Computed values

Task: estimate the DFT (r2SCAN) result for interstitial chlorine diffusion in trigonal Nb₂N (P3̄1m, no. 162) (ground state Cl on an N site with that N atom ejected, highest saddle for diffusion in the (001) plane, Cl coordinated by 6 Nb and 4 N).
Answer: shortest chlorine-niobium distance 2.29 Å, shortest chlorine-nitrogen distance 2.73 Å, distance from Cl to the nearest ideal Nb lattice site 1.66 Å and Cl jump distance 1.24 Å